Calculated properties

Zn2SnO4 (010) [spinel (110)]/rhombohedral GeTe (11-20) heterojunction | r2SCAN+rVV10 with HSE06 band edges | valence band offset (film relative to the substrate) -2.80 eV | conduction band offset (film relative to the substrate) -0.69 eV
Fd-3m MgSc2S4(100) on P2/c YTaO4(001) | r2SCAN+rVV10 with HSE06 band edges | valence band offset (film relative to the substrate) 2.55 eV | conduction band offset (film relative to the substrate) -0.47 eV
SnSe (010) (Cmcm)/Pb2ZrTiO6 (110) [perovskite (100)] heterojunction | r2SCAN+rVV10 with HSE06 band edges | valence band offset (film relative to the substrate) 1.83 eV
Ca4P2O (001)/BeSiN2 (100) heterojunction | r2SCAN+rVV10 with HSE06 band edges | valence band offset (film relative to the substrate) 1.55 eV | conduction band offset (film relative to the substrate) -2.92 eV
AlP (110)/Si (110) heterojunction | hybrid DFT (HSE06) | valence band offset (film relative to the substrate) -1.11 eV [expt.: the interface of AlP with Si: valence band offset = 1.35 eV (Si's edge is the higher)]
GeS (001)/MgSc2S4 (110) heterojunction | r2SCAN+rVV10 with HSE06 band edges | valence band offset (film relative to the substrate) 1.48 eV | conduction band offset (film relative to the substrate) 0.56 eV
t-ZrO2 (100)/InTaO4 (110) heterojunction | r2SCAN+rVV10 with HSE06 band edges | valence band offset (film relative to the substrate) 0.41 eV | conduction band offset (film relative to the substrate) 0.74 eV
Fm-3m ZrO2(110) on I-42d SiO2(100) | r2SCAN+rVV10 with HSE06 band edges | valence band offset (film relative to the substrate) 0.61 eV | conduction band offset (film relative to the substrate) -2.22 eV